We ran PBEsol on hexagonal Mg2RhAl3 (P63/mmc, hexagonal) (remark: without LO-TO splitting) and found that its highest zone-center phonon is 479 cm⁻¹.

We ran PBEsol on orthorhombic SrCaAuAl (Amm2, orthorhombic) and found that its volume is 28.2 Å³ per atom.